First-principles data

According to RPBE, the (0001) surface of MnCo2Al4 (#166) has an adsorption energy of H by RPBE of -0.45 eV. At the RPBE level, the (001) surface of SrLaSiO3N (#62) shows an adsorption energy of H by RPBE of 0.78 eV, an adsorption energy of H2O by RPBE of -0.52 eV and an adsorption energy of H less that of H2O by RPBE of 1.30 eV. At the RPBE level, the (100) surface of Ta6Ni8Be15 (#225) shows an adsorption energy of H by RPBE of -1.00 eV, an adsorption energy of N by RPBE of -3.32 eV and an adsorption energy of H less that of N by RPBE of 2.32 eV. At the RPBE level, the (001) surface of Ca4TeO7 (#4) shows an adsorption energy of H by RPBE of -0.18 eV. At the RPBE level, the (10-10) surface of K2NiC2 (#164) (remark: relaxed again to a volume 12% larger than its try's) shows an adsorption energy of H by RPBE of 0.21 eV. At the RPBE level, the (10-14) surface of beta-MoB2 (R-3m) shows an adsorption energy of H by RPBE of -0.72 eV, an adsorption energy of OH by RPBE of -1.11 eV and an adsorption energy of H less that of OH by RPBE of 0.39 eV. At the RPBE level, MoGaAl (#63) (remark: −0.45 eV on another face) shows an adsorption energy of H by RPBE of -0.20 eV. At the RPBE level, the (11-20) surface of SrLaPTe (#160) (remark: relaxed again to a volume 10% larger than its try's) shows an adsorption energy of H by RPBE of 0.45 eV. At the RPBE level, the (001) surface of WNi5Cu3 (#25) shows an adsorption energy of H by RPBE of -0.32 eV, an adsorption energy of OH by RPBE of -0.08 eV and an adsorption energy of H less that of OH by RPBE of -0.24 eV. At the RPBE level, the (100) surface of Ba3ZnO (#62) shows an adsorption energy of H by RPBE of -0.53 eV, an adsorption energy of NH2 by RPBE of -0.92 eV and an adsorption energy of H less that of NH2 by RPBE of 0.38 eV. According to RPBE, the (01-12) surface of CuNiO2 (R-3m) has an adsorption energy of H by RPBE of -0.54 eV, an adsorption energy of OH by RPBE of 1.12 eV and an adsorption energy of H less that of OH by RPBE of -1.66 eV. According to RPBE, the (100) surface of ullmannite-type BiIrSe has an adsorption energy of H by RPBE of -0.39 eV.